First-principles data

Ni2Al3 in P-3m1, dissolved Bi, rich limits set by the pure elements or spontaneous vacancies, ignoring other compounds by PBEsol on r2SCAN geometries (remark: the same calculation in r2SCAN missed its lab check; this route is in doubt) => activation energy for Ni-vacancy-mediated diffusion at equilibrium under Ni-rich conditions, referenced to the most stable site 6.87 eV, equilibrium activation energy Q for diffusion via Al vacancies in the Ni-rich limit, measured from its lowest-energy site 2.57 eV, equilibrium activation energy Q for diffusion via Ni vacancies in the Al-rich limit, measured from its lowest-energy site 2.73 eV, activation energy for Al-vacancy-mediated diffusion at equilibrium under Al-rich conditions, referenced to the most stable site 3.60 eV
trinickel silicide (Ni3Si) in Pm-3m, cubic, germanium impurity atoms dissolved, rich limits set by the pure elements or spontaneous vacancies, ignoring other compounds by optB86b-vdW on r2SCAN geometries (remark: the same calculation in r2SCAN missed its lab check; this route is in doubt) => activation energy for Ni-vacancy-mediated diffusion at equilibrium under Ni-rich conditions, referenced to the most stable site 4.02 eV, equilibrium activation energy Q for diffusion via Ni vacancies in the Si-rich limit, measured from its lowest-energy site 1.64 eV
nickel monoaluminide (NiAl) in Pm-3m, cubic, niobium impurity atoms dissolved, rich limits set by the pure elements or spontaneous vacancies, ignoring other compounds by optB86b-vdW on r2SCAN geometries (remark: the same calculation in r2SCAN missed its lab check; this route is in doubt) => activation energy for Ni-vacancy-mediated diffusion at equilibrium under Ni-rich conditions, referenced to the most stable site 5.81 eV, equilibrium activation energy Q for diffusion via Al vacancies in the Ni-rich limit, measured from its lowest-energy site 2.36 eV, equilibrium activation energy Q for diffusion via Ni vacancies in the Al-rich limit, measured from its lowest-energy site 2.62 eV, activation energy for Al-vacancy-mediated diffusion at equilibrium under Al-rich conditions, referenced to the most stable site 3.43 eV